First-principles data

Calculations on C on O's site next to Mo on In's site in bixbyite In2O3 [Ia-3] (in its lowest form at each charge) with DD-r2SCAN (remark: not checked against measurements) yield a lowest principal value of the elastic dipole (positive if it expands the crystal) (charge +1, Fermi level at the valence band top) of -3.6 eV, a middle principal value of the elastic dipole (positive if it expands the crystal) (charge +1, Fermi level at the valence band top) of -1.9 eV and a highest principal value of the elastic dipole (positive if it expands the crystal) (charge +1, Fermi level at the valence band top) of 0.1 eV.
Calculations on As on Si's site next to interstitial F in diamond cubic Si [Fd-3m] (net spin 0 μB at charge +2 and 1 μB at charge +1) with hybrid DFT (HSE06) (remark: one charge is never the lowest (negative U); the pair isn't bound at some charges; such values missed their lab check) yield an emission width at 0 K (electron capture at charge +2) of 0.08 eV and an emission width at 0 K (hole capture at charge +1) of 0.20 eV.
Calculations on a C atom (in C2H5Cl3W; bonded to 2 H, C and W) of the adsorbed product of the step O-WCl4* + BEt3 → O-WEtCl3* + BEt2Cl (earlier: WCl5 binds at O-H and loses Cl as HCl) on α-cristobalite SiO2(101) with 4.9 single silanols per nm² (coverage 0.61 per nm²) with r2SCAN on r2SCAN+rVV10 geometries (remark: the product may have lower forms) yield a Bader charge of C (ground state) of -0.34 e, a Bader charge of C (with the core hole, counting its charge) of -1.15 e and an adsorbate's gain of Bader electrons with the core hole (which overstates the charge transfer) of 0.16.
With DD-r2SCAN, we obtain for a substitutional palladium impurity at the gallium site in monoclinic gallium sesquioxide (on the Ga site with 6 O neighbours at a mean 2.00 Å, net spin 1 μB at charge 0 and 2 μB at charge -1) (remark: the host also self-traps holes; such values missed their lab check) a vertical emission energy if radiative (hole capture at charge -1) of 2.21 eV and a vertical photoionization energy (hole release from charge 0) of 4.91 eV.
Calculations on O2 adsorbed on Al-terminated NiAl(100) with optB88-vdW//rev-vdW-DF2 (remark: the same calculation in rev-vdW-DF2 missed its lab check; some starts fell apart, so it may be short-lived) yield an adsorption energy (negative if bound) of -4.08 eV and a formation energy (against H2O(g) and H2(g)) of 0.69 eV.
With optB86b-vdW on r2SCAN geometries, we obtain for a substitutional manganese impurity at the silicon site in moly disilicide [I4/mmm] (rich limits set by the pure elements or spontaneous vacancies, ignoring other compounds) (remark: not checked against measurements; may not be converged with the cell's size) a solution energy (Mo-rich, Mn from bulk Mn) of 1.03 eV and a solution energy (Si-rich, Mn from bulk Mn) of 1.72 eV.
Calculations on an O atom (neighbours Ga at 1.92 Å (which has 4 O), Ga at 1.97 Å (4 O), In at 2.18 Å (5 O); 2.51 Å from the defect) at an O vacancy (charge +2; the missing O was bonded to 1 In and 2 Ga; nearest metals Ga at 2.3 Å, In at 2.3 Å, Ga at 2.8 Å, Ga at 3.2 Å and Ga at 3.2 Å) in In-Ga-Zn oxide (amorphous, 1:3:2 metal atomic ratio) (1 eV broadening, energy scale calibrated to ZnO's measured peak) with r2SCAN with a full core hole (remark: such values missed their lab check; a learned potential made the glass) yield a peak energy of the O K-edge absorption (5th of 5 peaks) of 542.4 eV.
With r2SCAN+rVV10, we obtain for wurtzite AlN with Mg on 16.7% of the cation sites and Ge on 16.7% of the cation sites (stress-free, one quasi-random Al32Mg8Ge8N48 cell, lowest unconstrained path found for polarization reversal in 48 formula units) a volume per cation site (at the transition state) of 22.00 Å³, a c/a ratio (at the transition state) of 1.620 and a calculated band gap (at the transition state) of 2.49 eV.
Calculations on an O atom (neighbours Ga at 1.90 Å (which has 4 O), Zn at 1.96 Å (5 O), In at 2.07 Å (4 O); 2.66 Å from the defect) at an O vacancy (charge 0; the missing O was bonded to 4 In; nearest metals In at 2.0 Å, In at 2.1 Å, In at 2.5 Å, In at 2.5 Å and Ga at 3.5 Å) in low-density amorphous structure of InGaZnO₄ at 5.53 grams per cubic centimetre with r2SCAN with half a core hole (remark: such values missed their lab check; a learned potential made the glass) yield a shift of the onset of the O K-edge absorption (relative to the same atom without the defect) of -0.88 eV and a shift of the centroid of the O K-edge absorption (relative to the same atom without the defect) of -0.32 eV.
With r2SCAN+rVV10, we obtain for the band of the rock of NH2 bonded to Al (2 modes per cell) at the reacting site before the step N-H* + Hf(NEtMe)4 → N-Hf(NEtMe)3* + HNEtMe on AlN(10-10), with one NH2 on each top Al and one H on each top N (0.9 nm² cell) (remark: not checked against measurements; less sure, as it couples to atoms that were held) an infrared intensity (per cell, field normal to the surface) of 5.2 km/mol.
With DFT (r2SCAN), we obtain for InGaZnO4 (R3m) with V on 11.1% of the Ga sites (1.4×10²¹ cm⁻³) (crystal with Ga and Zn in separate layers, periodic array of neutral dopants, at the undoped r2SCAN lattice, site symmetry m, no spin-orbit coupling) (remark: not checked against measurements; another form is close in energy, and other methods may prefer it) a magnetic moment per dopant of 1.93 μB, a magnetic moment on V of 1.76 μB and a magnetic moment on V's neighbors of 0.01 μB.
Calculations on the carbon–lanthanum complex (C(O)–La(Zr)) in ordered Hf₀.₅Zr₀.₅O₂ [Pc] (polar orthorhombic phase, Hf and Zr in alternate (001) planes, charge 0, spin 1/2, on the O site with 1 Hf and 2 Zr at a mean 2.11 Å, about C1 symmetry, nucleus: O with 2 Hf at 2.15 to 2.18 Å and 2 Zr at 2.15 to 2.36 Å, 2.55 Å from the atom with the most spin) with r2SCAN on HSE06 geometries (remark: in a test radical the isotropic part was over 25% off the all-electron value) yield an isotropic ¹⁷O hyperfine coupling a of -20.6 MHz and an axial ¹⁷O hyperfine coupling b (A∥ = a + 2b) of -5.44 MHz.
With HSE06-D3(BJ)//r2SCAN+rVV10, we obtain for the ligand transfer Cl* + Sn(acac)2 → acac* + SnCl(acac), which hands acac to a top Ni atom (originally bonded to 5 Cl) on NiCl₂(10-14) slab (1.44 nm² cell) (remark: r2SCAN+rVV10 missed its lab check on barriers; a lower path may exist; crowded by its periodic images; no saddle was found; the barrier may be largely the molecule's release from another site) an activation barrier (from the adsorbed state) of 1.25 eV.
With rev-vdW-DF2, we obtain for the reaction Ru(EtCp)(dmpd)* → Ru(dmpd)* + (EtCp)* on Ru(10-15) precovered with 5.9 O per nm² (1.69 nm² cell, dmpd: 2,4-dimethylpentadienyl) (remark: this method missed its lab check on clean surfaces' barriers; the barrier may be far too high, as the path may not begin at the reactant's lowest pose; the layer rearranges into a higher form than its reference, and a lower one may exist; the search may have missed a lower arrangement of the layer) an energy of the transition state relative to the gas-phase reactant of -0.66 eV.
Calculations on a surface Zr atom (bonded to 6 O, and to F of the adsorbate; 1.6 Å below the adsorbate-free surface's top heavy atom; one of 3 alike) beside the adsorbed product of the step WF5* → WF4* + F* (earlier: WF6 dissociates at its bond to F) on clean (-111) face of ZrO₂ in the monoclinic phase (coverage 0.75 per nm²) with r2SCAN+rVV10 (remark: the product may have lower forms) yield a shortest bond length Zr-O of 2.00 Å, a longest bond length Zr-O of 2.23 Å and a bond length Zr-F (to the adsorbate) of 2.16 Å.
With DFT (r2SCAN), we obtain for O on As's site next to a vacancy of Al in zinc-blende AlAs [F-43m] (in its lowest form at each charge) (remark: not checked against measurements) a transition level above valence band (-1/-2) of 0.88 eV, a pressure coefficient of the transition level's height above the valence band (-1/-2) of -5 meV/GPa and a pressure coefficient of the transition level's depth below the conduction band (-1/-2) of -14 meV/GPa.